Simulation summary

With transition-state theory on RPBE with PBEsol's prefactor, we obtain for a single H adatom on the Ru(10-10) surface (remark: the same calculation in r2SCAN+rVV10 missed its lab check on barriers; the program warned about an electronic state; the slab's magnetism may be an artefact; only a scale, as the barrier is under 3 kT) a rate per path of hopping in the easiest direction (250 °C) of 8.3e+11 s⁻¹ and a rate per path of hopping in the easiest direction (400 °C) of 1.6e+12 s⁻¹.